| Crystal | Space group | Method | Result | experiment |
|---|---|---|---|---|
| BiIn6TlCu2 | #99 | DFT-r2SCAN | density 8.19 g/cm³; energy above competing phases 45 meV/atom; cohesive energy 2.68 eV/atom; states at Fermi level 0.39 per eV per atom | - |
| Pd4HoGe3 | #123 | DFT-r2SCAN | density 9.65 g/cm³; energy above competing phases 48 meV/atom; states at Fermi level 0.49 per eV per atom | - |
| NaSi2N3 | Cmc21 | r2SCAN+rVV10 | density 3.20 g/cm³; energy above competing phases -137 meV/atom; cohesive energy 5.47 eV/atom | - |
| Ca3MgSi2 | P21/m | LAK | density 2.22 g/cm³ | - |
| Pt3C2O2 | #162 | r2SCAN+rVV10 | density 10.01 g/cm³; energy above competing phases 311 meV/atom; cohesive energy 5.92 eV/atom; states at Fermi level 0.27 per eV per atom | - |
| UCs2O4 | #139 | DFT-r2SCAN | density 6.49 g/cm³; energy above competing phases -107 meV/atom; cohesive energy 5.44 eV/atom | density = 6.59 g/cm³ (ceramic, 298 K, theoretical density from X-ray lattice parameters, spark plasma sintered sample, powder XRD) |
| Be2Co2Sm | #12 | DFT-r2SCAN | density 6.89 g/cm³; energy above competing phases 166 meV/atom; states at Fermi level 0.44 per eV per atom | - |
| LaHgTe | P4/nmm | DFT-r2SCAN | density 8.38 g/cm³; energy above competing phases 70 meV/atom; cohesive energy 3.42 eV/atom; states at Fermi level 0.74 per eV per atom | - |
| InCsBr3 | #225 | r2SCAN+rVV10 | density 4.38 g/cm³; energy above competing phases 22 meV/atom; cohesive energy 2.99 eV/atom | - |
| Ga2Th | #191 | DFT-r2SCAN | density 9.27 g/cm³; cohesive energy 4.61 eV/atom; states at Fermi level 0.186 per eV per atom | - |
| VTaH4 | #166 | DFT-r2SCAN | density 9.12 g/cm³; cohesive energy 3.86 eV/atom; states at Fermi level 0.337 per eV per atom | - |
| SiAs | #194 | r2SCAN+rVV10 | density 3.73 g/cm³; energy above competing phases 15 meV/atom; cohesive energy 4.04 eV/atom | SiAs (C2/m): density = 3.76 g/cm³ |
| IrTl2LiCl6 | #164 | r2SCAN+rVV10 | density 5.72 g/cm³; energy above competing phases -20 meV/atom; cohesive energy 3.43 eV/atom | - |
| pyrite-type CdO2 | - | DFT-r2SCAN | density 6.39 g/cm³; energy above competing phases 177 meV/atom; cohesive energy 2.92 eV/atom | - |
| La3Sb2Te | #71 | r2SCAN+rVV10 | density 6.33 g/cm³; energy above competing phases -3 meV/atom; cohesive energy 5.14 eV/atom; states at Fermi level 0.35 per eV per atom | - |
| TiPb3O6 | #100 | DFT-r2SCAN | density 8.53 g/cm³; energy above competing phases 40 meV/atom; cohesive energy 4.80 eV/atom | - |